DFT results

| compound | symmetry | method | bulk modulus in HSE06 [GPa] | shear modulus in HSE06 [GPa] | Young's modulus in HSE06 [GPa] |
|---|---|---|---|---|---|
| Li2Al3AsO8 | R-3m | HSE | 161 | 103 | 255 |
| DyLuS3 | Pnma | HSE | 87 | 48 | 121 |
| MgMoO3 | P-1 | HSE | 183 | 92 | 237 |
| CoAl3O6 | R3 | HSE | 263 | 166 | 412 |